First-principles data

bare C54-TiSi2(001), C atom (bonded to H and 2 C) of intact adsorbed pyrrole, coverage 0.64 per nm² | r2SCAN+rVV10 (remark: the thin slab distorts; the surface is metastable, as it has a lower form) | internuclear distance of the carbon-hydrogen bond: 1.08 Å | shortest C–C bond: 1.34 Å | maximum bond distance r_max(C–C): 1.49 Å | vertical distance above the highest heavy atom of the adsorbate-free surface: 2.9 Å
slab model of the tetragonal ZrO₂ (110) surface (P42/nmc, free-standing, 6 cation layers), 3.6 x 3.6 x 5.2 Å reference cell for hkl, uncovered surfaces | one-shot HSE06 on r2SCAN+rVV10 orbitals and geometries (remark: not checked against measurements; it may have no barrier to the lower form; only metastable; the k-mesh can miss a band edge) | electron affinity measured from the bulk E_C to the mean of the two surface vacuum levels: 3.02 eV
a-Si₃N₄ surface at coverages of 4.3 nm⁻² for NH₂ and 4.3 nm⁻² for NH, F atom (in C5HF6O2, which has no bond to the surface; bonded to C; one of 6 alike) of reacted hexafluoroacetylacetone (enol) (split into C5HF6O2 (with no bond to the surface) and H (on N)), coverage 0.86 × 10¹⁴ cm⁻² | HSE06 ΔSCF on r2SCAN+rVV10 geometries (remark: its lab check passed, but had no case like this; one small patch, and a learned potential made the glass; the surface is metastable, as it has a lower form; other products may be lower) | F 1s binding energy (referenced to the vacuum level of the adsorbate-free surface, calibrated to one measured line): 692.17 eV
a-SiCN:H with 21 at.% H (modeled as Si₄₆N₃₂C₂₆H₂₈), reaction Si-H + HF → Si-F + H2 of one molecule with one Si-H bond, at one 1.49 Å bond picked as typical, with the attacked Si bonded to H at 1.49, N at 1.80, C at 1.88 and C at 1.96 Å, and the leaving H to 1 Si | PBE0-D3(BJ) on r2SCAN+rVV10 geometries (remark: the glass is a bond-switching model; this glass's gap and easiest reactions may be those of defects) | computed HOMO–LUMO gap at Γ of the initial molecule-free cell: 3.17 eV | computed zone-centre energy gap of the cell before the neighbouring molecule reacts: 3.06 eV | computed Γ-point band gap of the cell at the transition state: 2.89 eV | computed zone-center band gap of the reacted supercell: 3.18 eV
4H-SiC, lithium-on-carbon substitution (Li_C), at the 2a Wyckoff position with 4 Si nearest neighbours, average distance 1.89 Å | r2SCAN with HSE06 band edges | zero-phonon line energy E_ZPL for capture of a hole by the defect with charge +1: 1.61 eV | lattice relaxation energy for hole capture by the +1 charge state: 0.57 eV | mean phonon energy E_ph for capture of a hole by the +1 charge state: 59 meV | S (Huang–Rhys, lower bound) for h⁺ capture at q = +1: 9.7 | ΔE_b (classical, nonradiative hole capture, q = +1): 0.48 eV | PL band width W(300 K) for hole capture by the +1 state: 0.48 eV
hydroxylated α-Al2O3(0001), with 15.3 bridging OH per nm², gain peak (mostly the antisymmetric deformation of CH3 bonded to Si; the higher in wavenumber of 2 such) in the infrared difference spectrum (after less before, reacting groups only, field normal to the surface, 20 cm-1 line width) of the step O-H* + SiMe3Cl → O-SiMe3* + HCl, 1.4 nm² cell | r2SCAN+rVV10 (remark: such values missed their lab check in r2SCAN+rVV10; the product may have lower forms) | vibrational frequency in the harmonic approximation: 1487 cm^-1
Ga dangling bond with two As and one O back-bond near the Al₂O₃/Ga-terminated GaAs(001) interface, 0.5 Å into the GaAs from interface 2, the lower cation-terminated (001) face of GaAs against Al2O3, total charge +1, reaction: Ga-H + H on an anion → bare Ga + H2 | HSE06 (remark: one path at one site in one model; not checked against measurements) | forward reaction barrier: 0.89 eV | reverse barrier: 0.29 eV | energy of the final state relative to the initial state: 0.60 eV
the Σ57 (227)[1-10] symmetric tilt grain boundary in fcc Al | PBEsol + Landauer transport (remark: the same calculation in r2SCAN missed its lab check) | resistance-area product: 0.273 fΩ m² | average electron reflection coefficient: 29.4 % | conductance per area from the Landauer formula: 1.075 ×10¹⁵ S/m²